{"compound": "orthorhombic (Pca2_1) Hf0.5Zr0.5O2(001) ferroelectric capacitor with W(110) electrodes at zero bias", "system": "8 cation planes thick, ordered alloy, epitaxially strained bcc W, ideally abrupt interfaces, single polar domain, polarization with cubic fluorite as zero, directed toward the top, extra O atom between bottom-counted cation planes 2 and 3, one per 79 Å², neutral", "method": "PBEsol on r2SCAN+rVV10 geometries", "remark": "not checked against measurements; the added atom left the layer that it was put in", "defect formation energy of the additional O, from O2 at 0 K, without corrections [eV]": -0.95}